YAuSi2 [P21/m] by DFT-r2SCAN -> ε2 at 0.5 eV excluding the intraband (Drude) term 72, ε2 at 0.75 eV excluding the intraband (Drude) term 47, ε2 at 1 eV excluding the intraband (Drude) term 37, ε2 at 1.25 eV excluding the intraband (Drude) term 30, ε2 at 1.5 eV excluding the intraband (Drude) term 26, ε2 at 2 eV excluding the intraband (Drude) term 23